DFT results

LAK on r2SCAN geometries predicts that Mo_Ga-doped α-Ga2O3 (R-3c) at 3.12% Ga-site occupancy (1.3×10^21 cm^-3) (periodic neutral impurities, r2SCAN lattice of the undoped host, spin-orbit coupling neglected) (remark: not checked against measurements) has a computed band center of the majority-spin Mo d states within the gap relative to E_VBM of 2.71 eV, a computed bottom of the Mo d level in the majority-spin channel within the bandgap, relative to the valence band maximum of 2.66 eV, a computed top of the majority-spin Mo d level in the gap above the valence band edge of 2.80 eV, a percent occupancy of the majority-spin Mo d level in the forbidden gap of 100 % and a Mo-projected weight of the spin-majority Mo d gap state of 79 %.